{"formula": "bare Au(111) surface", "case": "ordered monolayer of the alkyne C14H26 (R-C≡CH → RCC* + ½ H2, R = dodecyl)", "xc": "rev-vdW-DF2", "remark": "not checked against measurements; without the herringbone reconstruction; a small difference, which magnifies errors", "ΔE per added molecule (3.92 → 4.58 molecules/nm², ΔE < 0 favorable) [eV]": -0.8, "ΔE per added molecule (4.58 → 5.49 molecules/nm², ΔE < 0 favorable) [eV]": -0.9}
{"formula": "pristine RuO2(110)", "case": "ordered monolayer of the phosphonic acid C18H39O3P (R-PO(OH)2 → RPO3H* + H*, R = octadecyl, H* on a surface anion)", "xc": "r²SCAN+rVV10 on rev-vdW-DF2 geometries", "remark": "not checked against measurements; r2SCAN+rVV10's magnetism here may be an artefact; a small difference, which magnifies errors; at one density or more, not every molecule is bonded to the surface; at one density or more, protons moved, so the layer isn't quite the equation's product; at one density or more, without spin, though the layer may be magnetic; at one density or more, a proton has passed between the heads, so the equation gives their average form", "ΔE per added molecule (3.40 → 5.10 molecules/nm², ΔE < 0 favorable) [eV]": -2.4}
{"formula": "bare Rh(111) surface", "case": "ordered monolayer of the phosphonic acid C4H11O3P (R-PO(OH)2 → RPO3* + H2, R = butyl)", "xc": "r²SCAN+rVV10 on rev-vdW-DF2 geometries", "remark": "not checked against measurements; a small difference, which magnifies errors", "ΔE per added molecule (3.22 → 4.02 molecules/nm², ΔE < 0 favorable) [eV]": -1.1, "ΔE per added molecule (4.02 → 4.60 molecules/nm², ΔE < 0 favorable) [eV]": -1.1}
{"formula": "bare CoSi2(111), ending in a Si-Co-Si trilayer", "case": "ordered monolayer of the amine C6H7N (R-NH2 → RNH2*, R = phenyl)", "xc": "rev-vdW-DF2", "remark": "not checked against measurements; a small difference, which magnifies errors; at one density or more, not every molecule is bonded to the surface", "ΔE per added molecule (3.28 → 4.10 molecules/nm², ΔE < 0 favorable) [eV]": -0.5}
{"formula": "bare Pd(111) surface", "case": "ordered monolayer of the phosphonic acid C10H6F17O3P (R-PO(OH)2 → RPO3H* + ½ H2, R = 1H,1H,2H,2H-perfluorodecyl)", "xc": "rev-vdW-DF2", "remark": "not checked against measurements; r2SCAN+rVV10's magnetism here may be an artefact; a small difference, which magnifies errors", "ΔE per added molecule (3.05 → 3.81 molecules/nm², ΔE < 0 favorable) [eV]": -1.3}
{"formula": "pristine AlN(10-10)", "case": "ordered monolayer of the phosphonic acid C2H7O3P (R-PO(OH)2 → RPO3H* + H*, R = ethyl, H* on a surface anion)", "xc": "optB88-vdW on rev-vdW-DF2 geometries", "remark": "not checked against measurements; a small difference, which magnifies errors; at one density or more, protons moved, so the layer isn't quite the equation's product; at one density or more, the molecules pull a cation off the surface, and may etch it", "ΔE per added molecule (3.24 → 4.32 molecules/nm², ΔE < 0 favorable) [eV]": -3.3}
{"formula": "bare TiO2(110) in the rutile structure", "case": "ordered monolayer of the phosphonic acid C11H26NO3P (R-PO(OH)2 → RPO3H* + H*, R = 11-aminoundecyl, H* on a surface anion)", "xc": "r²SCAN+rVV10 on rev-vdW-DF2 geometries", "remark": "not checked against measurements; sensitive to the slab's thickness; a small difference, which magnifies errors; at one density or more, not every molecule is bonded to the surface; at one density or more, protons moved, so the layer isn't quite the equation's product", "ΔE per added molecule (3.49 → 5.23 molecules/nm², ΔE < 0 favorable) [eV]": -2.0}
{"formula": "pristine m-HfO2(001)", "case": "ordered monolayer of the sulfonic acid C6H6O3S (R-SO3H → RSO3* + H*, R = phenyl, H* on a surface anion)", "xc": "optB88-vdW on rev-vdW-DF2 geometries", "remark": "not checked against measurements; the surface may rebuild to a lower form; a small difference, which magnifies errors; at one density or more, includes a rearrangement of the surface", "ΔE per added molecule (2.53 → 3.79 molecules/nm², ΔE < 0 favorable) [eV]": -2.9}
{"formula": "bare Cu(110) surface", "case": "ordered monolayer of the thiol C12H26S (R-SH → RS* + ½ H2, R = dodecyl)", "xc": "rev-vdW-DF2", "remark": "not checked against measurements; without the metal adatoms that real thiolates bind; a thicker slab binds a little more weakly; a small difference, which magnifies errors", "ΔE per added molecule (3.72 → 4.46 molecules/nm², ΔE < 0 favorable) [eV]": -2.8, "ΔE per added molecule (4.46 → 5.58 molecules/nm², ΔE < 0 favorable) [eV]": -2.4}
{"formula": "bare Ag(111) surface", "case": "ordered monolayer of the alkyne C10H18 (R-C≡CH → RCC* + ½ H2, R = octyl)", "xc": "BEEF-vdW on rev-vdW-DF2 geometries", "remark": "not checked against measurements; a small difference, which magnifies errors", "ΔE per added molecule (3.97 → 4.63 molecules/nm², ΔE < 0 favorable) [eV]": -0.4, "ΔE per added molecule (4.63 → 5.56 molecules/nm², ΔE < 0 favorable) [eV]": -0.6}
{"formula": "pristine m-ZrO2(-111)", "case": "ordered monolayer of the phosphonic acid C11H25O4P (R-PO(OH)2 → RPO3H* + H*, R = 11-hydroxyundecyl, H* on a surface anion)", "xc": "r²SCAN+rVV10 on rev-vdW-DF2 geometries", "remark": "not checked against measurements; a small difference, which magnifies errors; at one density or more, a proton has passed between the heads, so the equation gives their average form; at one density or more, protons moved, so the layer isn't quite the equation's product", "ΔE per added molecule (2.25 → 4.51 molecules/nm², ΔE < 0 favorable) [eV]": -2.9}
{"formula": "clean Ta-terminated θ-TaN(0001)", "case": "ordered monolayer of the phosphonic acid C12H27O3P (R-PO(OH)2 → RPO3H* + ½ H2, R = dodecyl)", "xc": "rev-vdW-DF2", "remark": "not checked against measurements; the uncoated surface has a lower, rebuilt form; a small difference, which magnifies errors; at one density or more, a head's P has sunk onto the metal, so it's no plain phosphonate; at one density or more, a packing with broken molecules is lower, so the layer may not last; at one density or more, a proton has passed between the heads, so the equation gives their average form; at one density or more, a packing that reacted further is lower, so the layer may not last", "ΔE per added molecule (3.36 → 3.84 molecules/nm², ΔE < 0 favorable) [eV]": -7.3}
{"formula": "bare Al(111)", "case": "ordered monolayer of the phosphonic acid C11H25O4P (R-PO(OH)2 → RPO3H* + ½ H2, R = 11-hydroxyundecyl)", "xc": "BEEF-vdW on rev-vdW-DF2 geometries", "remark": "not checked against measurements; a thicker slab binds a little more weakly; a small difference, which magnifies errors", "ΔE per added molecule (3.63 → 4.15 molecules/nm², ΔE < 0 favorable) [eV]": -3.6, "ΔE per added molecule (4.15 → 4.84 molecules/nm², ΔE < 0 favorable) [eV]": -1.0}
{"formula": "bare wurtzite ZnO(10-10)", "case": "ordered monolayer of the carboxylic acid C19H38O2 (R-COOH → RCOO* + H*, R = octadecyl, H* on a surface anion)", "xc": "BEEF-vdW on rev-vdW-DF2 geometries", "remark": "not checked against measurements; a small difference, which magnifies errors", "ΔE per added molecule (2.98 → 3.98 molecules/nm², ΔE < 0 favorable) [eV]": -2.6, "ΔE per added molecule (3.98 → 4.47 molecules/nm², ΔE < 0 favorable) [eV]": -2.6}
{"formula": "bare tetragonal SrTiO3(001), TiO2-ended", "case": "ordered monolayer of the carboxylic acid C7H6O2 (R-COOH → RCOO* + H*, R = phenyl, H* on a surface anion)", "xc": "r²SCAN+rVV10 on rev-vdW-DF2 geometries", "remark": "not checked against measurements; a small difference, which magnifies errors", "ΔE per added molecule (2.20 → 3.30 molecules/nm², ΔE < 0 favorable) [eV]": -2.8, "ΔE per added molecule (3.30 → 4.95 molecules/nm², ΔE < 0 favorable) [eV]": -1.5}
{"formula": "bare TiN(100)", "case": "ordered monolayer of the thiol C8H18S (R-SH → RS* + ½ H2, R = octyl)", "xc": "rev-vdW-DF2", "remark": "not checked against measurements; a small difference, which magnifies errors", "ΔE per added molecule (3.20 → 3.74 molecules/nm², ΔE < 0 favorable) [eV]": -1.2}